[transition-state theory with Eckart tunneling on ωB97M-V//ωB97X-D3(BJ)] the gas-phase addition WO2Cl2 + CH3OH → WO(CH3O)(OH)Cl2 (remark: not checked against measurements; may be far slower at low pressure): log10(k∞/k_coll) at 100 °C = -10.1, log10(k∞/k_coll) at 200 °C = -9.2, log10(k∞/k_coll) at 300 °C = -8.6, log10(k∞/k_coll) at 400 °C = -8.1
[transition-state theory with Eckart tunneling on ωB97M-V//ωB97X-D3(BJ)] formation of MoH(CH₃O)(CO)₅ from Mo(CO)₅ and CH₃OH by gas-phase oxidative addition (remark: this method missed its lab check on rates; may be far slower at low pressure): log10(k∞/k_coll) at 100 °C = -17.7, log10(k∞/k_coll) at 200 °C = -15.0, log10(k∞/k_coll) at 300 °C = -13.2, log10(k∞/k_coll) at 400 °C = -11.9
[transition-state theory on r2SCAN+rVV10] pristine W(110), reaction [C2H5O]* + MoCl5 → Cl* + [C2H5O]MoCl4 at a full inhibitor layer of ethanol (bound by EtOH → C2H5O* + ½ H2; 6.7 per nm²), surface cell area 1.48 nm², p = 10 Pa (remark: not checked against measurements; a lower path may exist; each molecule is taken to wait as the bound ion; from a constrained structure, not a true saddle; with estimated vibrations): log10 of the probability of reaction per gas-surface collision at 400 °C = -0.2
[transition-state theory with Eckart tunneling on ωB97M-V//ωB97X-D3(BJ)] the gas-phase reaction Hf(CH3O)3Cp + cyclo[CH2SiH2CH2SiH2] → Hf(CH2SiH2CH2SiH2(cyclo[CHCHCHCHCH]))(CH3O)3, second reactant: a molecular model of a carbosilane ring of two Si; surface modeled: a low-k organosilicate (remark: not checked against measurements; another of the model's groups binds in the highest saddle, which may lie too low): log10(k∞/k_coll) at 100 °C = -32.2, log10(k∞/k_coll) at 200 °C = -26.8, log10(k∞/k_coll) at 300 °C = -23.3, log10(k∞/k_coll) at 400 °C = -20.8
[transition-state theory with Eckart tunneling on ωB97M-V//ωB97X-D3(BJ)] gas-phase oxidative addition CuCp + NH3 → CuH(NH2)Cp (remark: this method missed its lab check on rates; needs a change of spin, so may be far slower; may be far slower at low pressure; the pair may be trapped as a complex; a path in another spin may be far faster): log_10(reactive collisions/total collisions) at 100 °C for the triplet path in the high-P limit = -35.5, log_10(reactive collisions/total collisions) at 200 °C for the triplet path in the high-P limit = -28.6, log_10(reactive collisions/total collisions) at 300 °C for the triplet path in the high-P limit = -24.0, log_10(reactive collisions/total collisions) at 400 °C for the triplet path in the high-P limit = -20.7
[transition-state theory on rev-vdW-DF2//r2SCAN+rVV10] a-Al₂O₃ (7.2 OH/nm²), reaction O-H* + MoOCl4 → O-MoOCl3* + HCl at a full inhibitor layer of acetylacetone (enol) (bound by Hacac + OH* → C5H7O2* + H2O; 3.6 per nm²), surface cell area 1.11 nm², p = 10 Pa (remark: not checked against measurements; from a constrained structure, not a true saddle; one patch of a glass that a learned potential made; the slab has a lower form; with estimated vibrations): log10 of the probability of reaction per gas-surface collision at 400 °C = -14.5
[transition-state theory on r2SCAN+rVV10] pristine Mo(110), reaction GaCl3 → GaCl2* + Cl* at a full inhibitor layer of (dimethylamino)trimethylsilane (bound by SiMe3(NMe2) → SiC5H14N* + ½ H2; 2.0 per nm²), less one molecule per cell,, surface cell area 1.54 nm², p = 10 Pa (remark: not checked against measurements; an upper limit; with estimated vibrations): log10 of the probability of reaction per gas-surface collision at 250 °C = 0.0
[transition-state theory with Eckart tunneling on ωB97M-V//ωB97X-D3(BJ)] gas-phase reaction HCl + Si(NH2)(OSiH3)3 → NH3 + SiCl(OSiH3)3, second reactant: a molecular model of an amino group on oxide; surface modeled: silicon oxynitride (remark: not checked against measurements; overstated, as the saddle lies below the reactants): log10(k∞/k_coll) at 100 °C = -6.5, log10(k∞/k_coll) at 200 °C = -6.3, log10(k∞/k_coll) at 300 °C = -6.1, log10(k∞/k_coll) at 400 °C = -6.0
[transition-state theory on r2SCAN+rVV10] hydroxylated m-ZrO₂(-111) slab carrying 4.5 bridging OH per nm², reaction O-H* + MoOCl4 → O-MoOCl3* + HCl, surface cell area 1.33 nm², p = 10 Pa (remark: this method missed its lab check on sticking probabilities; a lower path may exist): log10 of the probability of reaction per gas-surface collision at 250 °C = 0.0
[transition-state theory with Eckart tunneling on ωB97M-V//ωB97X-D3(BJ)] reaction YCl₃(g) + SiH₄(g) → Y(SiH₃)Cl₂(g) + HCl(g) (remark: not checked against measurements; in ωB97M-V at 300 °C it's limited by the products' separation, so only an upper bound): log10(k∞/k_coll) at 100 °C = -30.7, log10(k∞/k_coll) at 200 °C = -23.9, log10(k∞/k_coll) at 300 °C = -19.5, log10(k∞/k_coll) at 400 °C = -16.5
[transition-state theory with Eckart tunneling on ωB97M-V//ωB97X-D3(BJ)] gas-phase reaction SiCl3(CH2CH2CH3) + Si(O)(OSiH3)3 → SiCl3(CHCH2CH3) + Si(OH)(OSiH3)3, second reactant: a molecular model of a non-bridging oxygen, which is an Si-O radical; surface modeled: silica (remark: not checked against measurements; overstated, as the saddle lies below the reactants): log10(k∞/k_coll) at 100 °C = -5.3, log10(k∞/k_coll) at 200 °C = -5.9, log10(k∞/k_coll) at 300 °C = -6.3, log10(k∞/k_coll) at 400 °C = -6.5
[transition-state theory with Eckart tunneling on ωB97M-V//ωB97X-D3(BJ)] gas-phase ligand exchange Ir(acac)(CO)2 + AlI3 → IrI(CO)2 + Al(acac)I2, acac: acetylacetonate (remark: not checked against measurements; in ωB97M-V at 300 °C it's limited by collisions, so only an upper bound; one step's saddle wasn't found in DFT; overstated, as the saddle lies below the reactants): log10(k∞/k_coll) at 100 °C = 0.0, log10(k∞/k_coll) at 200 °C = 0.0, log10(k∞/k_coll) at 300 °C = 0.0, log10(k∞/k_coll) at 400 °C = -0.1